Calculated properties

Within r2SCAN, an O vacancy with added N near the interface of amorphous Al2O3 on amorphous InGaZnO4 (0.2 Å into the amorphous InGaZnO4 from interface 1) (remark: one site in one model; a lower structure may be missing; the defect moves or rebonds away from this site; includes a wider rearrangement of the stack; its depth differs with its charge; not checked against measurements) is found to have an energy required to remove the N atom to a free atom, with the Fermi level at the VBM of amorphous InGaZnO₄ of 6.93 eV and a binding energy of N relative to a free N atom (positive if bound), Fermi level at midgap of amorphous InGaZnO₄ of 4.67 eV.
the N-decorated V_O near the interface between Al₂O₃ and In₀.₅Ga₀.₅As(110) (0.3 Å into the amorphous Al2O3 from interface 1, the upper (110) face of In0.5Ga0.5As against Al2O3) was studied in r2SCAN (remark: one site in one model; includes a wider rearrangement of the stack; not checked against measurements), where its E_b(N) at constant q = 0 (vs. free N atom, E_b > 0 means bound) equals 5.74 eV, its E_bind(N) (relative to the isolated atom, ε_F at the VBM of In₀.₅Ga₀.₅As, positive if exothermic) equals 5.74 eV, its energy cost of removing the bound N as a free atom with E_F at mid-gap of In₀.₅Ga₀.₅As equals 5.74 eV and its nitrogen binding energy referenced to the isolated atom in the n-type limit (Fermi energy at the CBM of In₀.₅Ga₀.₅As, positive if favorable) equals 5.74 eV.
V_O–N complex near the a-Al₂O₃/a-InGa₃Zn₂O₈ interface (1.2 Å into the amorphous Al2O3 from interface 1) was studied in HISS (remark: one site in one model; a nearby site is lower; a lower state of another sort isn't counted; includes a wider rearrangement of the stack; a lower structure may be missing; the passivant doesn't stay bonded at the defect; an unsure charge correction; not checked against measurements), where its binding energy of N relative to a free N atom (positive if bound), Fermi level at midgap of amorphous InGa₃Zn₂O₈ equals 2.21 eV.
an O vacancy with added N near the interface of amorphous HfO2 on amorphous SiO2 (1.2 Å into the amorphous HfO2 from interface 1) was studied in r2SCAN (remark: one site in one model; includes a wider rearrangement of the stack; not checked against measurements), where its E_b(N) at constant q = +1 (vs. free N atom, E_b > 0 means bound) equals 4.23 eV.